Calculated properties

CdAsP (space group I212121), (010) surface | DFT-r2SCAN | surface formation energy 0.6 J/m^2
alpha-NaVO3 (space group C2/c) | r²SCAN+rVV10 | modulus of elasticity in shear 21 GPa | modulus of elasticity 53 GPa
orthorhombic Sc3BO6 (space group Pnma) | HSE06+D3 | computed E_gap 6.2 eV
triclinic VS2Cl2(01-1) surface (space group P-1) | r²SCAN+D4 | surface formation energy 0.2 J/m^2
Ag2ZnGeTeS3 (space group Cm), (31-1) surface | r²SCAN+rVV10 | surface formation energy 0.6 J/m^2
monoclinic In2Ag2TeS3 (space group C2), neutral silver vacancy defect (VAg) | r²SCAN+rVV10 | total magnetic moment difference (cell with one vacancy minus perfect cell) 0.00 Bohr magnetons
tetragonal Ga2Ba4NaB8O18Br3 (space group P42nm) | DFT-r2SCAN | volume 14 A^3/atom
orthorhombic calcium hafnate(010) surface (space group Pnma) | DD-RSH-CAM, as a correction to r²SCAN+rVV10 (remark: from the mean of two faces 1.5 eV apart; about 1.2 eV more on a face of like energy) | IP (DD-RSH-CAM) 7.13 eV | electron affinity (EA) from the DD-RSH-CAM hybrid functional -0.49 eV
CaLu2ZrN4 (space group Fmm2) | DFT-HSE06 | computed E_gap 1.6 eV
orthorhombic Ga3Fe5Si2 (space group Cmcm), double counting: fixed, kelvin: 600 | r²SCAN+DMFT at 600 K with a fixed double counting, paramagnetic | band gap of the paramagnetic state from DMFT 0.0 eV
orthorhombic Fe2LaAsN(112) surface (space group Cmcm) | DFT-r2SCAN | surface formation energy 0.9 J/m^2
Ba8AgGa2 (space group C2/m) | r²SCAN+rVV10 | elongation of the equilibrium crystal shape 1.07 | equilibrium morphology flatness 1.03 | surface area fraction of the dominant form on the equilibrium crystal shape 13 % | average surface energy γ_avg of the Wulff particle 0.49 J/m^2 | formation energy of a 5 nm nanoparticle -0.062 eV per atom | sphericity of the Wulff shape 0.96